DFT results

crystal	space group	functional	remark	energy of mixing from Ni and Co in the Fm-3m structure [meV/atom]
CoNi7 intermetallic	Fm-3m	DFT (r2SCAN)	doubtful: it includes the strain energy of another functional's geometry	2.607